Formula & Case & Functional & Remark & Result \\
\hline
CoSi2(001)/Si(001) interface, sevenfold-coordinated structure, with Ti substituted for Co & 0.84 × 10¹⁴ atoms per square centimeter & r2SCAN meta-GGA & another sort of site lies lower; the contact is strongly strained; an idealized interface; this method failed its lab check & segregation energy (from the interior of CoSi2) -0.55 eV \\
Ni(111) on KBr(001) (rock salt structure) & - & r2SCAN+rVV10 with HSE06 band edges & - & electron barrier 2.13 eV \\
Pd2Si on GaN(0001) & - & r2SCAN meta-GGA & - & interface energy 1.80 J/m² \\
rhombohedral RbDyS2(10-14) with a monoclinic ZnAs2(010) overlayer & - & r2SCAN+rVV10 with HSE06 band edges & 4f levels left out & valence offset (film less substrate) 0.00 eV; conduction offset (film less substrate) -2.26 eV \\